{"compound": "D03 Fe3Co", "space_group": "Fm-3m, No. 225", "system": "dilute-limit Sb incorporation", "method": "r2SCAN", "heat of solution of Sb [eV]": 0.65, "heat of solution of Sb at saturation [eV]": 0.69, "change of volume by one atom of Sb [Å³]": 9.0}
{"compound": "ScZr5N4", "space_group": "C2/m", "system": "dilute Sb solute", "method": "r2SCAN", "heat of solution of Sb [eV]": 2.00, "heat of solution of Sb at saturation [eV]": 3.77, "change of volume by one atom of Sb [Å³]": 3.9}